Compound & Space group & Method & Result \\
\hline
C$_{14}$H$_{10}$Br$_{2}$Cu$_{2}$N$_{4}$ & C2/c, monoclinic & hybrid DFT (HSE06) & calculated smallest valence-to-conduction band separation at the same k-point 1.71 eV; calculated band gap with SOC 1.70 eV \\
LiTlCa$_{2}$Cl$_{6}$ & R3, rhombohedral & hybrid DFT (HSE06) & calculated smallest valence-to-conduction band separation at the same k-point 5.20 eV; calculated band gap with SOC 4.95 eV; calculated minimum direct band gap with spin-orbit coupling 4.95 eV \\
LiAgFeBr5 & C2/c & r²SCAN+U+rVV10 & calculated smallest valence-to-conduction band separation at the same k-point 1.69 eV \\
Mn$_{2}$(CO$_{3}$)$_{3}$ & P1, triclinic & hybrid DFT (HSE06) & calculated smallest valence-to-conduction band separation at the same k-point 2.42 eV \\
monoclinic Na$_{3}$Fe$_{2}$(PO$_{4}$)$_{3}$ & C2/c, monoclinic & hybrid DFT (HSE06) & calculated smallest valence-to-conduction band separation at the same k-point 3.96 eV \\
Ag$_{3}$BO$_{3}$ & P6$_{3}$/mmc, hexagonal & hybrid DFT (HSE06) & calculated smallest valence-to-conduction band separation at the same k-point 1.60 eV; calculated band gap with SOC 0.63 eV; calculated minimum direct band gap with spin-orbit coupling 1.59 eV \\
C$_{17}$H$_{16}$ClNO$_{2}$ & P$\bar{1}$, triclinic & hybrid DFT (HSE06) & calculated smallest valence-to-conduction band separation at the same k-point 3.66 eV; calculated band gap with SOC 3.63 eV \\
Rb$_{2}$HfH$_{6}$ & Ama2, orthorhombic & hybrid DFT (HSE06) & calculated smallest valence-to-conduction band separation at the same k-point 4.05 eV; calculated band gap with SOC 4.04 eV; calculated minimum direct band gap with spin-orbit coupling 4.04 eV \\